{"formula": "tetragonal MnFe2Co2Ni7", "sg": "No. 115", "xc": "MEAM (force field)", "bulk modulus B [GPa]": 188}
{"formula": "AuCu3-type ScIn3", "xc": "PW91", "bulk modulus B [GPa]": 56}
{"formula": "tetragonal IrMn", "sg": "No. 123", "xc": "SevenNet-0 (machine-learned potential)", "remark": "not the ground state", "bulk modulus B [GPa]": 214}
{"formula": "AlRhCo2", "sg": "Pmmm", "xc": "MACE-MPA-0 (machine-learned potential)", "bulk modulus B [GPa]": 179}
{"formula": "K2CuPCl6", "sg": "Fm-3m", "xc": "rev-vdW-DF2", "bulk modulus B [GPa]": 38}
{"formula": "monoclinic InB2N3", "sg": "No. 8", "xc": "PET-OMAD-S (machine-learned potential)", "bulk modulus B [GPa]": 157}
{"formula": "cubic CaMgFeH6", "sg": "No. 216", "xc": "LDA", "bulk modulus B [GPa]": 77}
{"formula": "Al8P7As", "sg": "R3m", "xc": "PET-OMAD-S (machine-learned potential)", "bulk modulus B [GPa]": 81}